{"compound": "near-interface O_C in SiO2/4H-SiC (polar faces)", "system": "z = 3.6 Å on the 4H-SiC side of interface 2 (C-face (000-1) 4H-SiC against SiO2), bonded to 4 Si atoms", "method": "HSE", "remark": "one site in one model; shallow levels aren't counted", "stable charge with the Fermi level at the VBM of 4H-SiC [e]": 2, "stable charge with the Fermi level at the CBM of 4H-SiC [e]": 0.00}